Computed values

interstitial O near the interface of HfO2/SiO2 on Si0.5Ge0.5(001) strained to Si, 0.1 Å into the amorphous SiO2 from interface 1, the upper (001) face of Si0.5Ge0.5 against SiO2, bonded to 2 Si at charge 0, bonded to 2 Si at charge -2; HISS (remark: one site in one model; one charge is only metastable; the defect moves or rebonds away from this site; not converged with the cell's size; the same calculation in HSE06 missed its lab check); transition level above valence band of Si0.5Ge0.5 (0/-1): 2.34 eV; transition level above valence band of Si0.5Ge0.5 (0/-2): 1.76 eV; transition level above valence band of Si0.5Ge0.5 (-1/-2): 1.18 eV
regular Si-Si bond with added F near the interface of SiO2 on Si0.5Ge0.5(001) strained to Si, 1.6 Å into the Si0.5Ge0.5 from interface 1; r2SCAN (remark: one site in one model; one charge is only metastable; the passivant doesn't stay bonded at the defect; its depth differs with its charge; the same calculation in HSE06 missed its lab check); transition level above valence band of Si0.5Ge0.5 (0/-1): -0.03 eV